The (100) face of TaMo6 (I4/mmm) (7.9 Å film) was studied in MS-PBEl, where its calculated electronic band gap equals 0.00 eV. Within HSE06, S substituting for Br (site 1 of 2) in Ag2SnGeBr6 (R3) (1 in 18) is found to have a calculated largest E_g near the Fermi energy of 2.092 eV and a calculated E_gap (HOMO-LUMO) of 0.000 eV. Within HSE06, a neutral Ti antisite on the Al site (Ti_Al) in TiAgAl2 (P4/mmm) (32-atom cell, from the pure elements) (remark: doubtful: it includes the strain energy of another functional's geometry) is found to have a formation energy E_f of 0.72 eV. As substituting for Si (next to 4 Mo, 2 Si and 4 Ti) in Ti4Mo2Si5 (C2/c) (1 in 20) was studied in HSE06, where its average DOS within approximately ±0.4 eV of the Fermi level equals 0.318 states/eV per atom.